First-principles data

formula	symmetry	functional	result
RbVCl5	Imm2	r2SCAN+U+rVV10	ΔE<sub>hull</sub> 125 meV atom⁻¹; calculated density 2.22 g/cm3
Pb<sub>3</sub>Ho<sub>2</sub>Sn<sub>3</sub>S<sub>12</sub>	Pmc2<sub>1</sub>	r2SCAN	average Bader charge of Pb 1.15 e; average Bader charge of Ho 1.98 e; average Bader charge of Sn 1.68 e; average Bader charge of S -1.04 e
HfTaO<sub>3</sub>N	P2<sub>1</sub>	r2SCAN	average Bader charge of Hf 2.68 e; average Bader charge of Ta 2.89 e; average Bader charge of O -1.31 e; average Bader charge of N -1.64 e
YPdPtAl	P-6m2	r2SCAN	principal EFG component V<sub>zz</sub> at the Pd site -2.48 ×10²¹ V/m²; EFG asymmetry (Pd) 0.00; magnitude of the Pd quadrupole coupling constant 39.7 MHz; highest nuclear quadrupole resonance frequency of palladium 11.9 MHz; principal EFG component V<sub>zz</sub> at the Al site 3.38 ×10²¹ V/m²; EFG asymmetry (Al) 0.00